First-principles data

HSE06-D3(BJ)//r2SCAN+rVV10 with a CCSD(T) cluster correction predicts that the etch step (*O)2SiF2 + HF(g) + NH3(g) → (*O)SiF3 + *OH + NH3(g) (HF breaking the Si-O back bond, with NH3 as the proton's relay) on α-quartz SiO2(0001) with 9.7 × 10¹⁴ F atoms/cm² (periodic slab with a lateral area of 1.44 nm²) (remark: r2SCAN+rVV10 missed its lab check on barriers; a barrierless path may exist; a higher saddle may lie on the way; the saddle covers only a later part of the step; the saddle covers only part of the step) has a reverse barrier (from the adsorbed products) of 0.18 eV.